Simulation summary

Hf3TiCr2Si4 (Amm2); DFT-PBEsol (remark: doubtful: the cell and its end members may not have kept one structure); enthalpy of mixing ΔH_mix from the P4/mbm end members Hf2CrSi2 and Ti2CrSi2 8.104 meV per atom